DFT results

Compound & Symmetry & System & Functional & Remark & Result & experiment \\
\hline
LuFrO2 & P63/mmc, #194 & - & DFT-HSE06 & - & stiffness matrix element C13 30.45 GPa; stiffness matrix element C33 161.0 GPa; stiffness matrix element C44 21.77 GPa; polycrystalline Poisson's ratio ν (Hill average) 0.281; longitudinal sound velocity vl (polycrystalline) 3.922 km/s; transverse elastic wave velocity in the polycrystal 2.164 km/s & - \\
AlSiS & C2/m & - & DFT (LDA) & - & average volume per atom 20.6 Å³ per atom & - \\
AlB7N8 & P3m1 & +0.5% biaxial strain in the (0001) plane & DFT-r2SCAN & - & strain energy 0.781 meV/atom; half-trace of the in-plane stress tensor (compression negative) 4.532 GPa & - \\
In2Al2NP3 & Amm2 & on the lattice of In2Al2NAs3 & PET-OMAD-S (machine-learned potential) & - & softest optical mode frequency at q = 0 (negative if unstable) 53.86 cm^-1 & - \\
chalcostibite CuSbS2 & - & P = 8 GPa & sX-LDA & - & theoretical min. direct gap 1.833 eV & CuSbS2 (Pnma) at ambient pressure: smallest direct gap = 1.6 eV (300 K, optical absorption) \\
Zn4Au4MgLiBa2 & C2/m, #12 & - & PET-OMat-S (machine-learned potential) & - & average volume per atom 23.0 Å³ per atom & - \\
HfO2 & C2/m & - & r²SCAN+D3(BJ)-ATM & doubtful: it includes the strain energy of another functional's geometry & heat of formation -3.70 eV atom⁻¹ & HfO2 (phase not stated): formation enthalpy = -271.5 kcal/mol, or -3.924 eV/atom (298 K) \\
Ga3Y6Mg2Si & I4mm, #107 & under biaxial strain of -2.4% in the (001) plane & DFT-r2SCAN & - & softest optical mode frequency at q = 0 (negative if unstable) 78.53 cm^-1 & - \\
Al2Co2Si & P-3m1, #164 & +1% strain applied along the [0001] axis & DFT-PBEsol & - & density of states within about 0.2 eV of the Fermi energy 0.608 states/eV per atom; strain energy 0.995 meV/atom; applied uniaxial stress (σ > 0 for tension) 2.599 GPa & - \\
TaWNb2C4 & Cm, #8 & - & DFT-PBEsol & without LO-TO splitting & top zone-centre optical mode 629 cm^-1 & - \\
YAl2 & P6/mmm & +1% biaxial strain in the (0001) plane & DFT-HSE06 & - & softest optical mode frequency at q = 0 (negative if unstable) 158.7 cm^-1 & - \\
Al5P2AsSb2 & R3m, #160 & - & DFT-HSE06 & - & theoretical energy gap 0.94 eV & - \\
AlInCdTe4 & I-4, #82 & - & HISS+SOC & - & electron effective mass 0.18 mₑ & - \\
ordered GeS1.25Se0.75 & Pm, #6 & - & HSE06+D3(BJ) & - & theoretical energy gap 0.58 eV & - \\
RhLuH6 & R-3m, #166 & - & DFT-PBEsol & - & hole effective mass (harmonic mean over directions) 0.197 mₑ; Hill-averaged shear modulus GH 50.48 GPa; Hill Young's modulus EH 127.5 GPa; stiffness matrix element C11 179.9 GPa; stiffness matrix element C12 49.59 GPa & - \\
AlNb4 & I4/m & - & DFT-r2SCAN & - & mass density 7.448 g cm⁻³; average nearest-neighbor distance 2.829 angstrom; a-axis length 7.200 angstrom; c 3.428 angstrom; average distance from the Nb site to its 14 nearest neighbors 3.038 angstrom & - \\
Ga5AlAs4Bi2 & P3m1 & - & PET-OMAD-S (machine-learned potential) & without LO-TO splitting & top zone-centre optical mode 320 cm^-1 & - \\
CdLiSeCl & R3m, #160 & - & DFT-PBEsol & - & heat of formation -1.12 eV atom⁻¹ & - \\
Sn2RbCsO3 & R-3m, #166 & - & PET-OMAD-S (machine-learned potential) & without LO-TO splitting & top zone-centre optical mode 662 cm^-1 & - \\
Sn2Sr3Li4N6 & C2/m, #12 & - & LAK & doubtful: it includes the strain energy of another functional's geometry & heat of formation -0.54 eV atom⁻¹ & - \\
Cu2Au2Ag & C2/m, #12 & - & EAM (force field) & doubtful: it relaxed to a cell whose proportions differ from the given one's by over 8% & average volume per atom 15.1 Å³ per atom & - \\
Ga4La & I4/mmm, #139 & - & MACE-MPA-0 (machine-learned potential) & - & heat of formation -0.52 eV atom⁻¹ & - \\
CaPd2Sn & R-3m & +4.5% uniaxial strain along [1-100] & DFT-r2SCAN & - & average volume per atom 21.5 Å³ per atom & - \\
15R-ZnS & R3m, #160 & -3% strain applied along the [1-100] axis & DFT-PBEsol & - & static dielectric constant 8.8 & unstrained ZnS (phase not stated): static permittivity = 8.32 (298 K, eps11, clamped, at 10 kHz) \\